[LDA (VWN)] TiNbMoS6, free-standing 2D crystal (remark: doubtful: it includes the strain energy of another functional's geometry): energy of mixing from Ti2MoS6 and Nb2MoS6 as such sheets = 12.20 meV/atom